Computed values

| Formula | Symmetry | Theory | Result |
|---|---|---|---|
| Ba3Sb2O | Cmcm | r2SCAN+rVV10 | antimony electric field gradient (V_zz) 43.1 ×10²¹ V/m²; antimony electric field gradient (EFG) asymmetry parameter 0.09; absolute value of eQV_zz/h at the antimony nucleus 565 MHz; highest nuclear quadrupole resonance frequency of antimony 169 MHz; oxygen electric field gradient (V_zz) 0.48 ×10²¹ V/m²; oxygen electric field gradient (EFG) asymmetry parameter 0.62 |
| Co3O2F4 | P21/c | r2SCAN+U | oxygen electric field gradient (V_zz) -4.95 ×10²¹ V/m²; oxygen electric field gradient (EFG) asymmetry parameter 0.42; absolute value of eQV_zz/h at the oxygen nucleus 3.06 MHz; highest nuclear quadrupole resonance frequency of oxygen 0.890 MHz |
| LaAgO3 | R-3c | r2SCAN | silver electric field gradient (V_zz) 1.33 ×10²¹ V/m²; silver electric field gradient (EFG) asymmetry parameter 0.00; lanthanum electric field gradient (V_zz) 15.4 ×10²¹ V/m²; lanthanum electric field gradient (EFG) asymmetry parameter 0.00; absolute value of eQV_zz/h at the lanthanum nucleus 76.7 MHz; highest nuclear quadrupole resonance frequency of lanthanum 16.4 MHz |
| FrRbTe | Pnma | r2SCAN+rVV10 | francium electric field gradient (V_zz) 9.40 ×10²¹ V/m²; francium electric field gradient (EFG) asymmetry parameter 0.45; rubidium electric field gradient (V_zz) 1.52 ×10²¹ V/m²; rubidium electric field gradient (EFG) asymmetry parameter 0.95; absolute value of eQV_zz/h at the rubidium nucleus 4.90 MHz; highest nuclear quadrupole resonance frequency of rubidium 2.79 MHz |
| LaSc2 | C2/m | r2SCAN | lanthanum electric field gradient (V_zz) -7.72 ×10²¹ V/m²; lanthanum electric field gradient (EFG) asymmetry parameter 0.53; absolute value of eQV_zz/h at the lanthanum nucleus 38.4 MHz; highest nuclear quadrupole resonance frequency of lanthanum 8.00 MHz |
| Pd8PtAl2 | C2/m | r2SCAN | aluminum electric field gradient (V_zz) 0.95 ×10²¹ V/m²; aluminum electric field gradient (EFG) asymmetry parameter 0.80; absolute value of eQV_zz/h at the aluminum nucleus 3.38 MHz; highest nuclear quadrupole resonance frequency of aluminum 0.924 MHz |
| Rh2Cm2O7 | Fd-3m | r2SCAN | rhodium electric field gradient (V_zz) -6.58 ×10²¹ V/m²; rhodium electric field gradient (EFG) asymmetry parameter 0.00 |
| NaAgSnSe3 | P21/m | r2SCAN+rVV10 | tin electric field gradient (V_zz) -7.13 ×10²¹ V/m²; tin electric field gradient (EFG) asymmetry parameter 0.51 |
| KAgYBr5 | C2/c | r2SCAN+rVV10 | potassium electric field gradient (V_zz) -1.79 ×10²¹ V/m²; potassium electric field gradient (EFG) asymmetry parameter 0.58; absolute value of eQV_zz/h at the potassium nucleus 2.61 MHz; highest nuclear quadrupole resonance frequency of potassium 1.38 MHz; silver electric field gradient (V_zz) -3.41 ×10²¹ V/m²; silver electric field gradient (EFG) asymmetry parameter 0.93 |
| AlWO4 | Cmmm | r2SCAN+U | aluminum electric field gradient (V_zz) 1.13 ×10²¹ V/m²; aluminum electric field gradient (EFG) asymmetry parameter 0.98; absolute value of eQV_zz/h at the aluminum nucleus 4.02 MHz; highest nuclear quadrupole resonance frequency of aluminum 1.07 MHz; tungsten electric field gradient (V_zz) 4.91 ×10²¹ V/m²; tungsten electric field gradient (EFG) asymmetry parameter 0.46 |
| K2Sn2Ge2O7 | P-3m1 | r2SCAN | potassium electric field gradient (V_zz) 0.64 ×10²¹ V/m²; potassium electric field gradient (EFG) asymmetry parameter 0.00; absolute value of eQV_zz/h at the potassium nucleus 0.937 MHz; highest nuclear quadrupole resonance frequency of potassium 0.469 MHz; tin electric field gradient (V_zz) -25.8 ×10²¹ V/m²; tin electric field gradient (EFG) asymmetry parameter 0.00 |
| La2Se2S | Ibam | r2SCAN+rVV10 | sulfur electric field gradient (V_zz) -2.88 ×10²¹ V/m²; sulfur electric field gradient (EFG) asymmetry parameter 0.41; absolute value of eQV_zz/h at the sulfur nucleus 4.84 MHz; highest nuclear quadrupole resonance frequency of sulfur 2.48 MHz |
| C12H16FeN6O2S2 | P-1 | r2SCAN+rVV10 | iron electric field gradient (V_zz) 5.79 ×10²¹ V/m²; iron electric field gradient (EFG) asymmetry parameter 0.41; oxygen electric field gradient (V_zz) -14.0 ×10²¹ V/m²; oxygen electric field gradient (EFG) asymmetry parameter 0.53; absolute value of eQV_zz/h at the oxygen nucleus 8.64 MHz; highest nuclear quadrupole resonance frequency of oxygen 2.47 MHz |
| CuAgAu4 | C2/m | r2SCAN | copper electric field gradient (V_zz) 0.80 ×10²¹ V/m²; copper electric field gradient (EFG) asymmetry parameter 0.98; absolute value of eQV_zz/h at the copper nucleus 4.24 MHz; highest nuclear quadrupole resonance frequency of copper 2.44 MHz; silver electric field gradient (V_zz) -2.38 ×10²¹ V/m²; silver electric field gradient (EFG) asymmetry parameter 0.96 |
| CsUBS4 | P21/m | r2SCAN | cesium electric field gradient (V_zz) 7.53 ×10²¹ V/m²; cesium electric field gradient (EFG) asymmetry parameter 0.02; absolute value of eQV_zz/h at the cesium nucleus 0.625 MHz; highest nuclear quadrupole resonance frequency of cesium 0.134 MHz; boron electric field gradient (V_zz) 0.23 ×10²¹ V/m²; boron electric field gradient (EFG) asymmetry parameter 0.10 |
| K6Ti2OS6 | P21/c | r2SCAN+rVV10 | oxygen electric field gradient (V_zz) 0.64 ×10²¹ V/m²; oxygen electric field gradient (EFG) asymmetry parameter 0.38; absolute value of eQV_zz/h at the oxygen nucleus 0.399 MHz; highest nuclear quadrupole resonance frequency of oxygen 0.116 MHz |